Computed values

Q: What does r2SCAN+D3(BJ) give for Sc₂Si₂O₇ in P2₁/m, no. 11?
A: The formation energy is -3.42 eV per atom.

Q: What does WC give for AuAg₁₂In₃ in Pmmm, no. 47?
A: The density of states within about 0.4 eV of the Fermi level is 0.297 states/eV per atom.

Q: What does DFT (PBEsol) give for HfSi₅N₈ in I4̄, no. 82?
A: The volume is 10.5 Å³ per atom.

Q: What does DFT (PBEsol) give for hexagonal ReB₂ (under uniaxial strain of -1% in the [11̄00] direction)?
A: The lattice constant a is 2.875 Å, the lattice constant c is 7.471 Å, the density is 12.82 g/cm³, the mean distance to the nearest neighbour is 1.949 Å, the shortest distance from Re to its first shell of neighbours is 2.226 Å and the longest distance from Re to its first shell of neighbours is 2.249 Å.
As measured, unstrained ReB2 (hexagonal, P63/mmc) has a = 2.9, c = 7.478 Å (powder) and a density of 12.68 g/cm³ (theoretical density from lattice).

Task: estimate the PBE+U result for Rb2KFeO3 in C2/m.
Answer: formation energy -1.61 eV per atom

Q: What does DFT (PBE) give for CoFe₂ in Fmmm, no. 69 (-2% isotropic strain within the (001) plane)?
A: The volume is 11.2 Å³ per atom.

Q: What does DFT (r2SCAN) give for B2 NiMn in Pm3̄m, no. 221?
A: The bulk modulus is 150 GPa.

Q: What does DFT (PBE) give for Zn₄InGaO₇ in P6₃/mmc, no. 194 (+2.4% isotropic strain within the (0001) plane)?
A: The calculated band gap is 0.95 eV.
Measurements on Zn4InGaO7 (amorphous) find an optical gap of 2.85 eV (298 K, nominal target composition, film Zn content differs, Tauc plot).